Simulation summary

Compound, Space group, Case, Method, Remark, Electron band mass [m₀]
RbNbP2O8, #12, -, r2SCAN, doubtful, 1.37
AlIn3N4, Amm2, -, HSE06, -, 0.15
C4H12Cl2CoN20, #104, at 16 GPa, TASK, doubtful, 8.61
PbMn2Cl6, #162, +2% uniaxial strain along [0001], r2SCAN, doubtful, 1.16
MgHg2Zn3Se6, #25, -, PBEsol, -, 0.05
C14H12Ag2F6N4O4, #2, -, r²SCAN+rVV10, -, 4.20
Se, C2/c, +1% biaxial strain in the (001) plane, rev-vdW-DF2, -, 0.67
alpha-quartz germanium dioxide, #152, +0.75% uniaxial strain along [1-100], r2SCAN, -, 0.41